First-principles data

Within r2SCAN meta-GGA, brownmillerite-type Sr2ScFeO5 is found to have a largest local spin magnetic moment μ_spin of 3.900 Bohr magnetons.
Within WC, tantala (Ta2O5) in I4/mmm, #139 is found to have a theoretical bandgap of 1.61 eV. When Ta2O5 (phase not stated) is measured, the band gap is 3.85 eV (crystalline).
Within SevenNet-0+D3(BJ) (machine-learned potential), K2CaH2I2 in P4/mmm, #123 is found to have a lowest zone-center optical phonon frequency (negative if imaginary) of 31.31 1/cm.
Hg2ZnTe3 in C2, #5 was studied in PET-OMat-S (machine-learned potential), where its Voigt–Reuss–Hill shear modulus equals 10.18 GPa, its E_Hill equals 25.08 GPa, its VRH Poisson's ratio equals 0.233, its vL (polycrystal) equals 1.987 km s⁻¹, its polycrystalline transverse sound velocity equals 1.173 km s⁻¹ and its Debye temperature from elastic constants equals 122.1 K.
Within r2SCAN meta-GGA, TiNiGeSi in Pm, #6 is found to have a theoretical bandgap of 0.00 eV.
Within DFT (PBEsol), RhCo in Pm-3m, #221 is found to have an average volume per atom of 12.5 Å³ per atom.
Within DFT (PBEsol), ScBiO3 in Cc, #9 ((100) biaxial strain, ε = -2.4%) is found to have an a-axis lattice constant of 9.944 Å, a unit-cell parameter b of 5.644 Å, a unit-cell parameter c of 9.781 Å, a mass density of 7.668 g/cm3, a ⟨dNN⟩ of 2.094 Å and a smallest first-neighbour distance of oxygen of 2.059 Å.
Within r2SCAN meta-GGA, tetragonal europium orthovanadate in I4_1/amd, #141 (remark: doubtful: it includes the strain energy of another functional's geometry) is found to have a ΔHf of -3.00 eV atom⁻¹.
Within DFT (PBE), a freestanding sheet of ordered SnTe0.75Se0.25 is found to have a ⟨dNN⟩ of 2.857 Å, a thickness between the outermost atoms of 3.160 Å, an a-axis lattice constant of 8.993 Å, a unit-cell parameter b of 9.165 Å and an average distance from the Sn site to the atoms in its nearest-neighbour shell of 3.131 Å.
Pb2HfRuO6 in P4/mmm, #123 was studied in DFT (PBE), where its theoretical bandgap equals 0.00 eV.
ordered Sn0.1Si0.9 in I-4, #82 (lattice fixed to that of GeSi9) was studied in DFT (PBEsol), where its theoretical smallest direct gap equals 1.021 eV.
Within PBE+D3(BJ), SnPF in P3m1, #156 is found to have a directional harmonic mean hole mass ⟨1/mh*⟩⁻¹ of 0.312 m₀.